Calculated properties

IrNiSe4 (space group C2/m, no. 12), Se-site Te (next to 2 Ir and 1 Ni), sublattice concentration 1/24 by BEEF-vdW -> substitution energy 0.2 eV
BaCa2MgSe4 (space group Cmcm, no. 63), Se-site I (next to 4 Ca), sublattice concentration 1/16 by AM05 (remark: doubtful: it includes the strain energy of another functional's geometry) -> substitution energy 1.1 eV
Al3CoSc3Sn2 (space group P31m, no. 157), Al-site In, sublattice concentration 1/9 by DFT-r2SCAN -> substitution energy 0.6 eV
Ni3Ta (space group Pm-3n, no. 223), Ni-site Cu, sublattice concentration 1/24 by DFT-PBEsol -> substitution energy 0.2 eV
CHf2Zn (space group P6_3/mmc, no. 194), C-site B, sublattice concentration 1/8 by MACE-MPA-0 (machine-learned potential) -> substitution energy 1.2 eV
Zr2ZnGa3 (space group R-3m), Y substituting for Zr, 1 in 8 by r2SCAN+SOC -> substitution energy 0.2 eV
As3Ga4In2Sb3 (space group P31m, no. 157), As-site Sn, sublattice concentration 1/9 by PET-OMat-S (machine-learned potential) -> substitution energy 1.0 eV
Cu2S4SnZn (space group I-42m, no. 121), Zn-site Fe, sublattice concentration 1/4 by DFT-r2SCAN -> substitution energy 0.7 eV
Ti2Si3 (space group P63/mmc), Zr substituting for Ti, 1 in 16 by PET-OMat-S (machine-learned potential) -> substitution energy -0.1 eV
BeLa3LuS7 (space group P6_3, no. 173), S-site Br (site 1 of 3), sublattice concentration 1/14 by DFT-HSE06 (remark: doubtful: it includes the strain energy of another functional's geometry) -> substitution energy 0.8 eV
GeNi4Si (space group P4mm, no. 99), Ni-site Fe (12-fold site), sublattice concentration 1/16 by SevenNet-0 (machine-learned potential) -> substitution energy 0.4 eV
Al6FeGe2 (space group P31m, no. 157), Ge-site As, sublattice concentration 1/12 by DFT-PBEsol -> substitution energy -0.3 eV
Fr2Se2Zn (space group Ibam, no. 72), Zn-site Al, sublattice concentration 1/6 by DFT-r2SCAN -> substitution energy 0.9 eV
Al2Cu8NiRu (space group P3m1, no. 156), Ni-site Pt, sublattice concentration 1/4 by MACE-MPA-0 (machine-learned potential) -> substitution energy -0.4 eV
BaO3Ti (space group Amm2, no. 38), Ti-site Gd, sublattice concentration 1/8 by DFT-PBEsol -> substitution energy 2.4 eV
tetragonal zircon BiO4V, vanadium-site Y, sublattice concentration 1/6 by DFT-HSE06 (remark: doubtful: it includes the strain energy of another functional's geometry) -> substitution energy 3.8 eV
As5GaIn7Sb3 (space group Pm, no. 6), As-site S (site 4 of 5), sublattice concentration 1/10 by DFT (LDA) (remark: doubtful: it includes the strain energy of another functional's geometry) -> substitution energy -0.3 eV
Y2Ir3Ga (space group P63/mmc), Zn substituting for Ga, 1 in 6 by DFT-PBEsol -> substitution energy 0.8 eV
L12 TiAl3 (space group Pm-3m), Pb substituting for Al, 1 in 24 by DFT-HSE06 (remark: doubtful) -> substitution energy 2.2 eV
C15 LuRh2, Rh-site Ru, sublattice concentration 1/16 by r2SCAN+rVV10 -> substitution energy 0.7 eV
NiZn6 (space group Cmcm, no. 63), Zn-site Al (next to 2 Ni and 7 Zn), sublattice concentration 1/24 by r2SCAN+rVV10 -> substitution energy -0.4 eV
BaYB12 (space group P4/mmm), Ga substituting for B (site 1 of 3), 1 in 24 by SevenNet-l3i5 (machine-learned potential) -> substitution energy 2.0 eV
fluorite-type AuIn2, In-site Y, sublattice concentration 1/16 by SOGGA (remark: doubtful) -> substitution energy -0.9 eV
HfSe3 (space group P2_1/m, no. 11), Se-site Al (site 2 of 3), sublattice concentration 1/24 by PET-OMat-S+D3(BJ) (machine-learned potential) -> substitution energy 0.0 eV